Simulation summary

bare TiN(100), C atom (bonded to H and 2 N; C-N 1.33 to 1.35 Å) of intact adsorbed 1,2,4-triazole, coverage 0.86 per nm² | r2SCAN ΔSCF on r2SCAN+rVV10 geometries (remark: its lab check passed, but had no case like this) | core-level C 1s binding energy (from the Fermi level, calibrated to one measured line) 286.52 eV
bcc Mo(110) / Zr-terminated P6/mmm Zr4Al3(10-10) junction, listed bottom to top, 12:3 surface-cell match, strain ≤ 2.9%, close-packed rows parallel | r2SCAN meta-GGA (remark: an idealized interface) | interlayer spacing (between the lower Mo and the upper Zr4Al3) 0.51 Å | shortest Mo-Al distance (between the lower Mo and the upper Zr4Al3) 2.63 Å | shortest Mo-Zr distance (between the lower Mo and the upper Zr4Al3) 2.66 Å
CH2CHCC(ads) → CHCHCC(ads) + H(ads) on the Cu(111) surface | r2SCAN+rVV10//rev-vdW-DF2 (remark: the same calculation in rev-vdW-DF2 missed its lab check) | activation barrier from the adsorbed reactant 0.99 eV
hydroxylated m-ZrO2(-111), bridging OH coverage 4.5 nm⁻², reaction Zr(NMe2)4 → Zr(NMe2)3* + NMe2* (with further changes of bonds; Zr(NMe2)4 = tetrakis(dimethylamido)zirconium), supercell area 1.33 nm², p_gas = 10 Pa | transition-state theory on optB88-vdW//r2SCAN+rVV10 (remark: r2SCAN+rVV10 missed its lab check on sticking probabilities; a lower path may exist; includes a rearrangement of the surface; other bonds change too; with estimated vibrations) | log10 of the net rate per site in s⁻¹, ignoring competing reactions (150 °C) -3.1 | log10 of the net rate per site in s⁻¹, ignoring competing reactions (250 °C) 0.1 | log10 of the net rate per site in s⁻¹, ignoring competing reactions (350 °C) 2.0 | log10 of the net rate per site in s⁻¹, ignoring competing reactions (450 °C) 1.0
CaF2 (space group Fm-3m), As on F's site | r2SCAN meta-GGA | unpaired electrons (charge -2) 0.0 | local moment on the As atom (charge +3, in its PAW sphere) 0.41 μB | local moment on the As atom (charge +1, in its PAW sphere) 0.41 μB | local moment on the As atom (charge -1, in its PAW sphere) 0.39 μB
bare Mo(110), ordered monolayer of the alkyne C10H18 (R-C≡CH → RCC* + ½ H2, R = octyl), 3.58 molecules per nm², 1 per cell | optB88-vdW on rev-vdW-DF2 geometries (remark: not checked against measurements) | reaction energy per molecule (from the uncoated surface and the gas, negative if favourable) -4.15 eV
nitrogen substituting for oxygen in amorphous indium zinc oxide with In:Zn = 1:5 | HSE06 (relaxed in HSE06) (remark: a learned potential made the glass; not checked against measurements, and a related check on crystals missed; the sites that gave a value needn't be typical) | standard deviation over sites of the reaction energy of filling the O vacancy (from ½N2, charge 0 when empty and -1 when filled, Fermi level at the conduction band minimum) 0.39 eV | standard deviation over sites of the reaction energy of filling the O vacancy (from ½N2, charge +2 when empty and -1 when filled, Fermi level at the conduction band minimum) 0.71 eV
a-InGaZnO (In:Ga:Zn = 10:1:1), Zn atom (bonded to 4 O; 3.38 Å from the defect) at an O vacancy (charge +2; the missing O was bonded to 3 In; nearest metals In at 2.4 Å, In at 2.6 Å, In at 2.9 Å, In at 2.9 Å and Zn at 3.2 Å) | HSE06 on r2SCAN geometries (remark: such values missed their lab check; a learned potential made the glass) | quadrupole coupling C_Q of ⁶⁷Zn 36.3 MHz
the reaction Al(C2H5)* → Al* + C2H5* on Al/Sc-terminated Al3Sc(111) | RPBE//rev-vdW-DF2 (remark: this method puts whole depositions too far uphill) | reaction energy (each species adsorbed separately) 0.58 eV
HfCp(NMe2)3 adsorbed on amorphous HfO2 with 6.7 OH per nm², non-dissociative adsorption, θ = 0.84 nm⁻² | HSE06-D3//r2SCAN+rVV10 (remark: not checked against measurements; one small patch, and a learned potential made the glass; at best metastable, as a reacted form is lower in r2SCAN+rVV10; a bond of the surface opens) | adsorption energy (negative if bound) -1.61 eV
gas-phase conversion of Al(C2H5)3 to Al(NH2NH)(C2H5)2 via protonolysis by N2H4 with release of C2H6 | CCSD(T)//ωB97X-D3(BJ) | reaction enthalpy at 298 K -115.9 kJ/mol
a-InGaZnO (In:Ga:Zn = 1:1:2), O atom (bonded to 2 Ga and 1 Zn; 3.72 Å from the defect) at an O vacancy (charge 0; the missing O was bonded to 1 In, 1 Ga and 2 Zn; nearest metals Zn at 1.8 Å, Ga at 2.1 Å, In at 2.5 Å, Zn at 2.6 Å and Zn at 2.9 Å) | HSE06 on r2SCAN geometries (remark: such values missed their lab check; a learned potential made the glass) | quadrupole coupling C_Q of ¹⁷O 4.61 MHz
the gas-phase dissociative electron attachment e⁻ + IrF2(NH2) → IrF2 + NH2⁻ | ωB97M-V//ωB97X-D3(BJ) (remark: not checked against measurements) | thermochemical threshold energy at 0 K 1.78 eV
gaseous AlH2(SH)⁺, doublet, cation of: dihydrido(sulfanyl)aluminium | ωB97X-D3(BJ) | zero-point energy 0.580 eV | lowest harmonic wavenumber 137 cm-1 | highest harmonic wavenumber 2678 cm-1
wurtzite ZnO with Be on 41.7% of the cation sites, stress-free, one quasi-random Zn28Be20O48 cell, single domain | r2SCAN+rVV10 (remark: this method missed its lab check) | piezoelectric constant d33 5.6 pm/V | piezoelectric constant d31 -3.0 pm/V | piezoelectric constant d15 -6.0 pm/V | piezoelectric constant d33,f of a clamped film (along c) 3.06 pm/V
[Au(NH3)3(H2O)]^3+ + NH3 <=> [Au(NH3)4]^3+ + H2O (aqueous) | r2SCAN-D4/SMD//B3LYP-D4 with no outer waters (remark: the same calculation in ωB97M-V/SMD missed its lab check; the method's mean absolute error on like measurements is 8.8 log units) | log10 of the binding constant at 25 °C 16.2